Calculated properties

- Cu2MoTi3 [P4/mmm, tetragonal], (110) face, 6.7-Å-thick slab: DFT-HSE06 work function 4.31 eV
- ReTe2, (001) film, about 13 Å thick, with S for the outermost Te: DFT-PBEsol work function 4.97 eV
- Ga2AuLa3 [P4/mmm, tetragonal], (110) face, 10.6-Å-thick slab: WC work function 2.25 eV
- Ru3Nb2Ti [P-3m1, trigonal], (11-20) face, 4.4-Å-thick slab: HSE12 work function 4.43 eV
- SnIn [Pmmn, orthorhombic], (001) face, 20.1-Å-thick slab: DFT (LDA) (remark: doubtful) work function 4.32 eV
- Ag2RhCl6 [R-3], sheet, 2 layers: r2SCAN+D3(BJ)-ATM+SOC work function 6.99 eV
- CuCa3N2O [P4/mmm, tetragonal], (110) face, 4.9-Å-thick slab: BEEF-vdW work function 3.48 eV
- NpSi [Cmcm, orthorhombic], (001) face, 10.2-Å-thick slab: DFT-PBEsol work function 4.23 eV
- CuPt3Sc3Ge2 [P-62m, hexagonal], (10-10) face, 11.4-Å-thick slab: DFT-PBEsol work function 3.96 eV
- MnRu5Al4 [P4/mmm], (110) surface, 6.3 Å film: DFT-PBEsol work function 4.84 eV
- Sn6Au3Ni2Co [C2/m, monoclinic], (100) face, 6.3-Å-thick slab: DFT-HSE06 work function 4.60 eV
- TcK2Cl6, thin (111)-oriented layer, thickness ~11 Å, Cs replacing the outermost K atoms: DFT-r2SCAN work function 4.84 eV
- InPdPtSc [F-43m, cubic], (110) face, 9.2-Å-thick slab: BLYP work function 3.43 eV
- Ru2YbGe2 [I4/mmm, tetragonal], (100) face, 8.4-Å-thick slab: DFT-r2SCAN work function 4.29 eV
- Zn2Sr [P6_3/mmc, hexagonal], (10-10) face, 10.0-Å-thick slab: r2SCAN+D3(BJ) work function 2.40 eV
- Ag2La4O [I4/mmm, tetragonal], (001) face, 15.1-Å-thick slab: WC work function 1.63 eV
- Sc3ZnAl2 [P4/mmm], (110) surface, 9.3 Å film: DFT (LDA) work function 3.85 eV
- RuNi4Al5 [C2/m], (100) surface, 11.8 Å film: r2SCAN+rVV10 work function 4.41 eV
- Al4Ga2La [Cmmm, orthorhombic], (100) face, 8.5-Å-thick slab: TM work function 3.96 eV
- hexagonal Ta2N [P-31m, trigonal], (10-11) face, 13.4-Å-thick slab: r2SCAN+SOC work function 3.66 eV
- ZrAgAl [P-6m2], (11-20) surface, 11.2 Å film: DFT (LDA) work function 4.19 eV
- Zn6Ag5Au [C2/m, monoclinic], (100) face, 13.5-Å-thick slab: DFT-r2SCAN (remark: doubtful: the k-mesh, or the interpolation on it, may be too coarse) work function 4.70 eV
- AuZr2B2 [Cmmm, orthorhombic], (110) face, 12.2-Å-thick slab: optB88-vdW work function 3.76 eV
- ScZr4Cu [P4/mmm], (101) surface, 12.3 Å film: r2SCAN+SOC work function 3.31 eV